With r2SCAN+rVV10, we obtain for MgZn2As2 (space group P-3m1, #164) a magnetic moment per atom of 0.0 μB per atom.
Calculations on Ni17AgSn4Se4 (space group P4mm) with r²SCAN yield a crystal density of 8.64 g/cm^3, an energy above the lowest-energy combination of other phases of 39 meV/atom, an energy of cohesion of 4.22 eV atom⁻¹ and a DOS at EF of 0.46 per eV per atom.
With r²SCAN, we obtain for the (110) surface of Ni4Ga2AlSi4P (space group P-42m) (no spin) a surface energy γ of 1.4 J/m^2.
Calculations on an arsenic substitutional on selenium in Mg3In4Se9 (space group C2, #5) with the study of a defect (r2SCAN+rVV10, along one configuration coordinate) yield an acceptor emission bandwidth at RT of 0.37 eV and a defect Huang-Rhys factor S of 23.6.
With r²SCAN, we obtain for AcAsS (space group Pnma, #62) a magnetic moment per atom of 0.0 μB per atom.
Calculations on the (010) CrSiTeO8 surface (space group C222_1, #20) with r2SCAN+rVV10 yield an ionization potential (semilocal DFT) of 9.02 eV and a χ (semilocal DFT) of 6.67 eV.
Calculations on VMnFeSi (space group F-43m) with r²SCAN yield a cell volume per atom of 11 Å³/atom.
With GGA-PBEsol, we obtain for NbSb3O8 (space group P-1, #2) a crystal density of 6.05 g/cm^3 and an energy above the lowest-energy combination of other phases of 3 meV/atom.
Calculations on the (0001) Pd4Sn surface (space group R-3m, #166) with r²SCAN yield a work function of 4.8 eV.
With r2SCANh, we obtain for MgZrN2 (space group R-3m, #166) a calculated minimum direct energy gap of 3.17 eV, a bandgap calculated with spin–orbit coupling (SOC) of 2.06 eV, a crystal density of 5.22 g/cm^3 and an energy above the lowest-energy combination of other phases of 12 meV/atom.
With r²SCAN, we obtain for Zr4C2ON (space group R-3m, #166) a crystal density of 6.90 g/cm^3, an energy above the lowest-energy combination of other phases of 32 meV/atom, an energy of cohesion of 7.44 eV atom⁻¹ and a DOS at EF of 0.32 per eV per atom.
With r2SCAN+rVV10, we obtain for In7AsP6 (space group Cmc2_1, #36) a cell volume per atom of 26 Å³/atom.